Simulation summary

crystal; space group; case; method; remark; result; observed
monoclinic Sc2Si2S7; C2/m, no. 12; -; DFT-PBEsol; without LO-TO splitting; top optical phonon 529 cm⁻¹; -
BaSr3Pt4Ni4; Pmm2; -; DFT-r2SCAN; -; "density of states within about 0.4 eV of the Fermi level 0.635 states/eV per atom; highest zone-centre vibration of the computed cell 189.1 cm⁻¹; energy of mixing from SrPtNi and BaPtNi in the Imma structure 7.016 meV/atom"; -
AgCuInGaTe4; I-4; -; DFT (LDA); doubtful: the gap is so narrow that the bands may be crossed or inverted; theoretical smallest direct gap 0.141 eV; -
tetragonal Zn4Ag2Rh; I4/mmm, no. 139; -; DFT-PBEsol; -; bulk modulus 122 GPa; -
orthorhombic Ga4As3Sb; Amm2, no. 38; -; MN15-L; -; theoretical smallest direct gap 0.644 eV; GaAs0.75Sb0.25 (alloy, F-43m): band gap 1.08 eV (film, 300 K, photoemission)
tetragonal BiIr2Ti2Sb; P-4m2, no. 115; -; DFT (LDA); -; energy of formation -0.6 eV per atom; -
MoP2; Fd-3m; -; TPSS; -; density of states within about 0.2 eV of the Fermi level 0.687 states/eV per atom; -
tetragonal Rh2WMg; P4/mmm, no. 123; (100)-plane biaxial strain: +1.5%; DFT-r2SCAN; -; "density of states within about 0.2 eV of the Fermi level 0.605 states/eV per atom; mean Fermi velocity 5.361 10⁵ m/s; mean in-plane stress, positive in tension 4.562 GPa"; -
CaBr2Cl2; P-1; -; DFT-r2SCAN; -; volume 30 Å³ per atom; -
orthorhombic InTiHf3; Imm2, no. 44; uniaxially strained by +1% along [100]; DFT-HSE06; -; volume 21 Å³ per atom; -
HfZrTa2V4Ge4; I4mm; -; DFT-PBEsol; -; bulk modulus 186 GPa; -
trigonal WPbBaO6; P312, no. 149; pressurized to 4 GPa; DFT-PBEsol; without LO-TO splitting; top optical phonon 766 cm⁻¹; -